DFT results

Zr4AsO2S (space group P-6m2, hexagonal)
functional: GGA-PBEsol
bulk modulus: 167 GPa

CuBaAs2 (space group Cmcm, orthorhombic)
functional: PET-MAD-S 1.6 (machine-learned potential)
mean atomic volume: 22.7 Å³/atom